{"formula": "Ir(001)/P4mm-PbTiO₃(001)/Ir(001) junction in short circuit", "case": "16 cation planes thick, ending in TiO2 below and PbO above, fcc Ir strained to fit the film, abrupt single-domain model, polarized toward the top interface, at the interface that the polarization points toward", "xc": "r2SCAN+rVV10", "remark": "not checked against measurements", "areal density of contacts from the film's Pb to the electrode's Ir [per nm²]": 6.6, "shortest length of contacts from the film's Pb to the electrode's Ir [Å]": 2.71, "mean length of contacts from the film's Pb to the electrode's Ir [Å]": 2.71}